Computed values

We ran r2SCAN on Sr<sub>2</sub>MgPt<sub>3</sub>Ge<sub>4</sub> (space group P-4m2, no. 115) and found that its unscreened plasma energy of the conduction electrons is 4.77 eV, its unscreened plasma energy (minimum over polarisation directions) is 3.84 eV, its lowest plasmon energy is 13.54 eV, its plasmonic figure of merit −ε′/ε″ at 633 nm is 0.60, its total solar absorptance of an opaque surface is 39 % and its VLT (10 nm film) is 41 %.

We ran r2SCAN on Sr<sub>2</sub>Pt<sub>3</sub>Zn<sub>4</sub>Sn (space group P-4m2, no. 115) and found that its unscreened plasma energy of the conduction electrons is 4.54 eV, its unscreened plasma energy (minimum over polarisation directions) is 2.82 eV, its lowest plasmon energy is 12.30 eV, its plasmonic figure of merit −ε′/ε″ at 633 nm is 0.33, its total solar absorptance of an opaque surface is 36 % and its VLT (10 nm film) is 26 %.

When NbCoNiRh (space group Pmmm, no. 47) is calculated with r2SCAN, the unscreened plasma energy of the conduction electrons is 3.76 eV, the unscreened plasma energy (minimum over polarisation directions) is 3.42 eV, the lowest plasmon energy is 9.49 eV, the total solar absorptance of an opaque surface is 37 %, the VLT (10 nm film) is 8 % and the width of the hyperbolic frequency range is 0.00 eV.

We ran r2SCAN on Sr<sub>5</sub>Ge<sub>7</sub> (space group P-62m, no. 189) and found that its unscreened plasma energy of the conduction electrons is 2.41 eV, its unscreened plasma energy (minimum over polarisation directions) is 1.21 eV, its lowest plasmon energy is 12.45 eV, its total solar absorptance of an opaque surface is 57 %, its VLT (10 nm film) is 33 % and its width of the hyperbolic frequency range is 0.00 eV.

When YSc2Zn3 (space group P4/mmm) is calculated with r2SCAN, the unscreened plasma energy of the conduction electrons is 4.23 eV, the unscreened plasma energy (minimum over polarisation directions) is 3.76 eV, the lowest plasmon energy is 13.18 eV, the total solar absorptance of an opaque surface is 48 %, the VLT (10 nm film) is 28 % and the width of the hyperbolic frequency range is 0.00 eV.

We ran r2SCAN on Nb<sub>3</sub>Mn<sub>2</sub>Ru (space group P4/mmm, no. 123) and found that its unscreened plasma energy of the conduction electrons is 4.39 eV, its unscreened plasma energy (minimum over polarisation directions) is 3.79 eV, its lowest plasmon energy is 10.78 eV, its total solar absorptance of an opaque surface is 40 %, its VLT (10 nm film) is 10 % and its width of the hyperbolic frequency range is 0.00 eV.

We ran r2SCAN on SrPt<sub>5</sub>Au<sub>7</sub> (space group Imm2, no. 44) and found that its unscreened plasma energy of the conduction electrons is 4.26 eV, its unscreened plasma energy (minimum over polarisation directions) is 3.97 eV, its plasmonic figure of merit −ε′/ε″ at 633 nm is 0.35, its total solar absorptance of an opaque surface is 37 %, its VLT (10 nm film) is 28 % and its width of the hyperbolic frequency range is 0.00 eV.

When TiW (space group P2<sub>1</sub>/m, no. 11) is calculated with r2SCAN, the unscreened plasma energy of the conduction electrons is 4.10 eV, the unscreened plasma energy (minimum over polarisation directions) is 3.55 eV, the lowest plasmon energy is 15.16 eV, the plasmonic figure of merit −ε′/ε″ at 633 nm is 0.10, the total solar absorptance of an opaque surface is 37 % and the VLT (10 nm film) is 25 %.

When Mg<sub>3</sub>AgGa<sub>4</sub> (space group Immm, no. 71) is calculated with r2SCAN, the unscreened plasma energy of the conduction electrons is 7.39 eV, the unscreened plasma energy (minimum over polarisation directions) is 5.10 eV, the lowest plasmon energy is 12.45 eV, the plasmonic figure of merit −ε′/ε″ at 633 nm is 0.79, the total solar absorptance of an opaque surface is 20 % and the VLT (10 nm film) is 16 %.

We ran r2SCAN on BaMg<sub>3</sub>Rh (space group Pm-3m, no. 221) and found that its unscreened plasma energy of the conduction electrons is 4.07 eV, its lowest plasmon energy is 9.46 eV, its total solar absorptance of an opaque surface is 54 %, its VLT (10 nm film) is 32 % and its mean interband ε″ (800–2500 nm) is 5.9.

When Ca<sub>4</sub>TlPbN<sub>2</sub> (space group Amm2, no. 38) is calculated with r2SCAN, the unscreened plasma energy of the conduction electrons is 3.53 eV, the unscreened plasma energy (minimum over polarisation directions) is 0.34 eV, the lowest plasmon energy is 10.70 eV, the total solar absorptance of an opaque surface is 49 %, the VLT (10 nm film) is 42 % and the width of the hyperbolic frequency range is 1.99 eV.

When Sc6Al2C (space group Fm-3m) is calculated with r2SCAN, the unscreened plasma energy of the conduction electrons is 2.47 eV, the lowest plasmon energy is 13.30 eV, the plasmonic figure of merit −ε′/ε″ at 633 nm is 0.17, the total solar absorptance of an opaque surface is 49 %, the VLT (10 nm film) is 32 % and the mean interband ε″ (800–2500 nm) is 27.

We ran r2SCAN on Ni<sub>9</sub>AlSi<sub>2</sub> (space group P4/mmm, no. 123) and found that its unscreened plasma energy of the conduction electrons is 2.31 eV, its unscreened plasma energy (minimum over polarisation directions) is 2.14 eV, its lowest plasmon energy is 19.78 eV, its plasmonic figure of merit −ε′/ε″ at 633 nm is 0.45, its total solar absorptance of an opaque surface is 33 % and its VLT (10 nm film) is 17 %.

We ran r²SCAN+rVV10 on Y<sub>3</sub>As<sub>2</sub> (space group P-3m1, no. 164) and found that its unscreened plasma energy of the conduction electrons is 2.61 eV, its unscreened plasma energy (minimum over polarisation directions) is 1.27 eV, its lowest plasmon energy is 14.70 eV, its total solar absorptance of an opaque surface is 58 %, its VLT (10 nm film) is 54 % and its width of the hyperbolic frequency range is 0.17 eV.

When Ta<sub>2</sub>NbGe<sub>6</sub> (space group C222, no. 21) is calculated with r2SCAN, the unscreened plasma energy of the conduction electrons is 3.68 eV, the unscreened plasma energy (minimum over polarisation directions) is 3.55 eV, the lowest plasmon energy is 19.60 eV, the total solar absorptance of an opaque surface is 45 %, the VLT (10 nm film) is 12 % and the width of the hyperbolic frequency range is 0.00 eV.

We ran r2SCAN on PdPtB (space group Pmn21) and found that its unscreened plasma energy of the conduction electrons is 5.56 eV, its unscreened plasma energy (minimum over polarisation directions) is 4.15 eV, its lowest plasmon energy is 21.64 eV, its total solar absorptance of an opaque surface is 47 %, its VLT (10 nm film) is 26 % and its width of the hyperbolic frequency range is 0.40 eV.

We ran r2SCAN on CaAg<sub>2</sub>Al<sub>3</sub> (space group P6/mmm, no. 191) and found that its unscreened plasma energy of the conduction electrons is 5.46 eV, its lowest plasmon energy is 12.15 eV, its plasmonic figure of merit −ε′/ε″ at 633 nm is 0.48, its total solar absorptance of an opaque surface is 37 %, its VLT (10 nm film) is 24 % and its width of the hyperbolic frequency range is 0.00 eV.

We ran r2SCAN on Y<sub>2</sub>Ni<sub>3</sub> (space group Cmce, no. 64) and found that its unscreened plasma energy of the conduction electrons is 2.67 eV, its unscreened plasma energy (minimum over polarisation directions) is 2.53 eV, its lowest plasmon energy is 12.83 eV, its plasmonic figure of merit −ε′/ε″ at 633 nm is 0.17, its total solar absorptance of an opaque surface is 39 % and its VLT (10 nm film) is 21 %.

When Ta6MoPd (space group I4/mmm) is calculated with r2SCAN, the unscreened plasma energy of the conduction electrons is 4.65 eV, the unscreened plasma energy (minimum over polarisation directions) is 3.98 eV, the lowest plasmon energy is 21.68 eV, the plasmonic figure of merit −ε′/ε″ at 633 nm is 0.21, the total solar absorptance of an opaque surface is 35 % and the VLT (10 nm film) is 18 %.

When Ca<sub>2</sub>Pt<sub>4</sub>ZnGa<sub>3</sub> (space group P-4m2, no. 115) is calculated with r2SCAN, the unscreened plasma energy of the conduction electrons is 4.31 eV, the unscreened plasma energy (minimum over polarisation directions) is 4.10 eV, the lowest plasmon energy is 13.69 eV, the plasmonic figure of merit −ε′/ε″ at 633 nm is 0.67, the total solar absorptance of an opaque surface is 34 % and the VLT (10 nm film) is 30 %.

We ran r2SCAN on Sc3Se2S (space group Immm) and found that its unscreened plasma energy of the conduction electrons is 4.48 eV, its unscreened plasma energy (minimum over polarisation directions) is 2.26 eV, its lowest plasmon energy is 2.56 eV, its width of the transparency window above the plasmon is 0.00 eV, its plasmonic figure of merit −ε′/ε″ at 633 nm is 0.85 and its total solar absorptance of an opaque surface is 42 %.

When ordered SrMg<sub>0.5</sub>Zn<sub>0.5</sub> (space group P4/mmm, no. 123) is calculated with r2SCAN, the unscreened plasma energy of the conduction electrons is 4.35 eV, the unscreened plasma energy (minimum over polarisation directions) is 4.27 eV, the lowest plasmon energy is 8.87 eV, the plasmonic figure of merit −ε′/ε″ at 633 nm is 0.43, the total solar absorptance of an opaque surface is 33 % and the VLT (10 nm film) is 38 %.

When LaYSn (space group I4/mmm, no. 139) is calculated with r2SCAN, the unscreened plasma energy of the conduction electrons is 1.97 eV, the unscreened plasma energy (minimum over polarisation directions) is 1.19 eV, the lowest plasmon energy is 12.48 eV, the plasmonic figure of merit −ε′/ε″ at 633 nm is 0.01, the total solar absorptance of an opaque surface is 53 % and the VLT (10 nm film) is 34 %.

When Zr<sub>3</sub>RuCu<sub>2</sub> (space group P-3m1, no. 164) is calculated with r2SCAN, the unscreened plasma energy of the conduction electrons is 4.09 eV, the unscreened plasma energy (minimum over polarisation directions) is 3.98 eV, the lowest plasmon energy is 13.52 eV, the plasmonic figure of merit −ε′/ε″ at 633 nm is 0.27, the total solar absorptance of an opaque surface is 40 % and the VLT (10 nm film) is 27 %.

When Y<sub>4</sub>PtCu<sub>3</sub> (space group Pmm2, no. 25) is calculated with r2SCAN, the unscreened plasma energy of the conduction electrons is 3.71 eV, the unscreened plasma energy (minimum over polarisation directions) is 2.70 eV, the lowest plasmon energy is 12.37 eV, the plasmonic figure of merit −ε′/ε″ at 633 nm is 0.80, the total solar absorptance of an opaque surface is 38 % and the VLT (10 nm film) is 41 %.

We ran r2SCAN on Y<sub>3</sub>Ni<sub>4</sub>Ge<sub>2</sub>Si<sub>2</sub> (space group Immm, no. 71) and found that its unscreened plasma energy of the conduction electrons is 2.84 eV, its unscreened plasma energy (minimum over polarisation directions) is 2.22 eV, its lowest plasmon energy is 16.47 eV, its total solar absorptance of an opaque surface is 52 %, its VLT (10 nm film) is 27 % and its width of the hyperbolic frequency range is 0.00 eV.

We ran r2SCAN on Zr<sub>6</sub>RhTe<sub>2</sub> (space group P-62m, no. 189) and found that its unscreened plasma energy of the conduction electrons is 3.21 eV, its unscreened plasma energy (minimum over polarisation directions) is 1.82 eV, its lowest plasmon energy is 17.61 eV, its total solar absorptance of an opaque surface is 42 %, its VLT (10 nm film) is 21 % and its width of the hyperbolic frequency range is 0.06 eV.

When ordered RuGa<sub>0.5</sub>Al<sub>0.5</sub> (space group P4/mmm, no. 123) is calculated with r2SCAN, the unscreened plasma energy of the conduction electrons is 7.28 eV, the unscreened plasma energy (minimum over polarisation directions) is 7.15 eV, the lowest plasmon energy is 2.08 eV, the width of the transparency window above the plasmon is 0.00 eV, the plasmonic figure of merit −ε′/ε″ at 633 nm is 0.70 and the total solar absorptance of an opaque surface is 33 %.

We ran r2SCAN on LaRh<sub>2</sub>Al<sub>5</sub> (space group Immm, no. 71) and found that its unscreened plasma energy of the conduction electrons is 4.89 eV, its unscreened plasma energy (minimum over polarisation directions) is 3.73 eV, its lowest plasmon energy is 14.91 eV, its plasmonic figure of merit −ε′/ε″ at 633 nm is 0.24, its total solar absorptance of an opaque surface is 39 % and its VLT (10 nm film) is 30 %.

We ran r2SCAN on Y<sub>2</sub>IrPt<sub>3</sub>Al<sub>4</sub> (space group P-4m2, no. 115) and found that its unscreened plasma energy of the conduction electrons is 4.33 eV, its unscreened plasma energy (minimum over polarisation directions) is 3.58 eV, its lowest plasmon energy is 17.33 eV, its plasmonic figure of merit −ε′/ε″ at 633 nm is 0.23, its total solar absorptance of an opaque surface is 39 % and its VLT (10 nm film) is 31 %.

When Ba<sub>2</sub>Pt<sub>2</sub>Sn (space group Immm, no. 71) is calculated with r2SCAN, the unscreened plasma energy of the conduction electrons is 3.77 eV, the unscreened plasma energy (minimum over polarisation directions) is 1.61 eV, the lowest plasmon energy is 10.38 eV, the total solar absorptance of an opaque surface is 48 %, the VLT (10 nm film) is 32 % and the width of the hyperbolic frequency range is 0.00 eV.

When La3Mg3IrAu2 (space group P-62m) is calculated with r2SCAN, the unscreened plasma energy of the conduction electrons is 3.64 eV, the unscreened plasma energy (minimum over polarisation directions) is 3.16 eV, the lowest plasmon energy is 11.45 eV, the plasmonic figure of merit −ε′/ε″ at 633 nm is 0.58, the total solar absorptance of an opaque surface is 39 % and the VLT (10 nm film) is 36 %.